DFT results

Formula; Space group; Method; Mean energy of a set of vacancies [eV]
Ca3Ga11; Immm; r2SCAN; 0.23
Fe2Pt; I41/amd; r2SCAN; 1.50
Ga16Hf6Rh7; Fm-3m; r2SCAN; 0.66
OsTa5; C2/m; r2SCAN; 2.84
cubic InSc3; -; r2SCAN; 1.78
MnSiZr; Pnma; r2SCAN; 2.72
AlCo2Y2; Immm; r2SCAN; 1.68
CoV; Pm-3m; r2SCAN; 2.49
Au7LaZn5; Imm2; r2SCAN; 0.52
BaIn9Li3; C2/m; r2SCAN; 0.27
Cu2PdZn5; I4/mmm; r2SCAN; 0.07
CaRh4Ge6; I-42m; r2SCAN; 1.43